Calculated properties

Calculations on the aqueous cleavage of the Si-O bond of SiF3-OSi(OH)3 (a cluster model of SiO2) by HO2⁻ (keeping its O-O bond) (3 further explicit waters, etchant at 1 mol/L, associative path) with ωB97M-V/SMD//B3LYP-D4 (remark: this method missed its lab check; the vibrations don't confirm a saddle) yield an electronic energy of the fifth transition state relative to the separated reactants (H transfer) of -106.9 kJ/mol.
Calculations on the GeF3-H + HO2⁻ reaction (Ge–H oxidation in water) (3 further explicit waters, etchant at 1 mol/L, multistep oxidation) with ωB97M-V/SMD//B3LYP-D4 (remark: this method missed its lab check; probably too high, as this functional overestimates saddles with a long O-O bond) yield an electronic energy of the fifth transition state relative to the separated reactants (H-O forms, Ge-H breaks and O-O breaks) of -32.7 kJ/mol.